DFT results

AuIn$_{2}$ (C$_{1}$) structure at a richness in indium of 0.2 | GGA-PBE | average electronic work function (EWF): 4.10 eV | facet-to-facet variation in work function: 142 meV | average surface stress f: 0.604 N/m
PtIn$_{2}$ (C$_{1}$) structure at a richness in indium of 0.8 | GGA-PBE | average electronic work function (EWF): 4.09 eV | facet-to-facet variation in work function: 25 meV | average surface stress f: 0.0852 N/m
TiRe (B$_{2}$) structure at a richness in rhenium of 0.2 | GGA-PBE | average electronic work function (EWF): 3.38 eV | average surface stress f: 0.0490 N/m